Simulation summary

Ag$_2$Rh in I4/mmm by DFT-PBEsol -> longitudinal speed of sound in a polycrystal 4.495 km/s, transverse speed of sound in a polycrystal 2.140 km/s, elastic Debye temperature 287.3 K
Mg6TiO8 in Fm-3m by PET-OMat-S (machine-learned potential) -> longitudinal speed of sound in a polycrystal 8.717 km/s, transverse speed of sound in a polycrystal 5.234 km/s, elastic Debye temperature 791.7 K
Ta3CuAl2 in P2/m by DFT-PBEsol -> longitudinal speed of sound in a polycrystal 4.737 km/s, transverse speed of sound in a polycrystal 2.367 km/s, elastic Debye temperature 315.4 K
InAu$_4$Lu in Cmmm by DFT-PBEsol -> longitudinal speed of sound in a polycrystal 3.316 km/s, transverse speed of sound in a polycrystal 1.495 km/s, elastic Debye temperature 189.0 K
Ti2MoPt in Fm-3m by PET-OMAD-S (machine-learned potential) -> longitudinal speed of sound in a polycrystal 5.305 km/s, transverse speed of sound in a polycrystal 2.811 km/s, elastic Debye temperature 379.0 K
RuPdCaSiGe in C222$_1$ by DFT-PBEsol -> longitudinal speed of sound in a polycrystal 5.610 km/s, transverse speed of sound in a polycrystal 3.188 km/s, elastic Debye temperature 409.0 K
In$_4$Sc$_3$Lu in I4/mmm by DFT-HSE06 -> longitudinal speed of sound in a polycrystal 4.251 km/s, transverse speed of sound in a polycrystal 2.446 km/s, elastic Debye temperature 284.2 K
TaRhBa$_2$O$_6$ in Fm$\bar{3}$m by PET-OMAD-S (machine-learned potential) -> longitudinal speed of sound in a polycrystal 6.065 km/s, transverse speed of sound in a polycrystal 3.424 km/s, elastic Debye temperature 481.7 K
Fe3TiSi2 in P-3m1 by DFT-r2SCAN -> longitudinal speed of sound in a polycrystal 8.371 km/s, transverse speed of sound in a polycrystal 4.963 km/s, elastic Debye temperature 738.0 K
Zn$_4$Pd$_2$LaCa$_3$ in C2 by DFT-r2SCAN -> longitudinal speed of sound in a polycrystal 3.963 km/s, transverse speed of sound in a polycrystal 2.040 km/s, elastic Debye temperature 242.4 K
ordered Ga$_{0.8}$Al$_{0.2}$As in Imm2 by DFT-PBEsol -> longitudinal speed of sound in a polycrystal 5.039 km/s, transverse speed of sound in a polycrystal 2.918 km/s, elastic Debye temperature 340.5 K
Cu$_4$LiRh in F$\bar{4}$3m by PET-MAD-S 1.6 (machine-learned potential) -> longitudinal speed of sound in a polycrystal 5.127 km/s, transverse speed of sound in a polycrystal 2.772 km/s, elastic Debye temperature 396.7 K